Computed values

Crystal	Symmetry	Functional	Surface energy σ [J/m^2]
ZrTi2C3(10-12)	P-3m1, trigonal	r2SCAN+rVV10	1.95
Sc5SbTe5(010)	C2/m, monoclinic	r2SCAN+rVV10	0.50